DFT results

1. HfSe₂/CuBiP₂Se₆ heterostructure (monolayer on polar monolayer), √3×√3/1×1 supercell, twist angle 30°, polar layer strained to match, its polarization pointing away from HfSe₂, which is on its Cu-free side: HSE06 on r2SCAN+rVV10 geometries (remark: not checked against measurements) minus the ionisation energy measured to the vacuum above, at Γ in the supercell's folded Brillouin zone -6.111 eV, layer 1 character of the valence-band maximum (bottom layer = 1) 0.00 %, layer 2 character of the valence-band maximum (bottom layer = 1) 100 %, conduction-band minimum referenced to the vacuum level above the slab, at M (folded supercell BZ) -4.814 eV, contribution of layer 1 from the bottom to the conduction band minimum 1 %, contribution of layer 2 from the bottom to the conduction band minimum 99 %
2. an α-In2Se3-type monolayer of In2SeTe2 (Se-In-Te-In-Te from the bottom), relaxed from a polar start, fourfold metal below and sixfold above: r2SCAN+rVV10 (remark: not checked against measurements; rough, as the gap is nearly or fully closed; another form is lower than the polar one) valence band maximum at 0.23 of the way from Γ to M relative to the upper vacuum level -5.588 eV, EC(Γ) − E_vac,top -5.497 eV
3. PtSSe stacked AbC BaC on a SnS₂ layer, its Se side down and S side up (Se-Pt-S), sites labeled bottom to top, uppercase for anions and lowercase for cations, strained to the same lattice parameter: DFT (LDA) (remark: not checked against measurements) E_VBM − E_vac (top side) -6.489 eV, conduction-band minimum (CBM) measured from the upper-surface vacuum level -6.302 eV
4. R-type MoSi₂N₄ bilayer with AbBcBbA BcCaCcB stacking, 1 GPa pressure applied perpendicular to the layers, first letter is the lowest site, anion sites in capitals: optB86b-vdW (remark: not checked against measurements) E_VBM − E_vac (top side) -5.335 eV, conduction-band minimum (CBM) measured from the upper-surface vacuum level -3.782 eV
5. bilayer of BiTeI (Te-Bi-I from the bottom) on BiTeI (I-Bi-Te from the bottom) in AcB CbA stacking, site order: bottom to top, uppercase = anion: r2SCAN+rVV10 (remark: not checked against measurements) VBM at Γ relative to the vacuum level above -5.846 eV, layer 1 character of the valence-band maximum (bottom layer = 1) 50 %, layer 2 character of the valence-band maximum (bottom layer = 1) 50 %, EC(Γ) − E_vac,top -4.329 eV, contribution of layer 1 from the bottom to the conduction band minimum 50 %, contribution of layer 2 from the bottom to the conduction band minimum 50 %
6. bilayer of PtSSe (S-Pt-Se from the bottom) on PtSSe (Se-Pt-S from the bottom) in AcB AcB stacking, site order: bottom to top, uppercase = anion: DFT (LDA) (remark: not checked against measurements) E_VBM − E_vac (top side) -4.824 eV, conduction-band minimum (CBM) measured from the upper-surface vacuum level -4.577 eV
7. ZrS₂/CuInP₂Se₆ heterostructure (monolayer on polar monolayer), √3×√3/1×1 supercell, twist angle 30°, polar layer strained to match, its polarization pointing toward ZrS₂, which is on its Cu side: optB86b-vdW (remark: not checked against measurements; rough, as the gap is nearly or fully closed) E_VBM − E_vac (top side) -5.584 eV, conduction-band minimum (CBM) measured from the upper-surface vacuum level -5.459 eV
8. bilayer GaSe (parallel, AbbA BccB stacking), with +4% biaxial strain applied, stacking notation starts at the bottom, capitals mark anions: HSE06 on r2SCAN+rVV10 geometries (remark: not checked against measurements) energy of the top of the valence band measured from the vacuum level on the upper side, at 0.15 of the distance from Γ to K -5.838 eV, layer 1 character of the valence-band maximum (bottom layer = 1) 50 %, layer 2 character of the valence-band maximum (bottom layer = 1) 50 %, EC(Γ) − E_vac,top -4.317 eV, contribution of layer 1 from the bottom to the conduction band minimum 49 %, contribution of layer 2 from the bottom to the conduction band minimum 51 %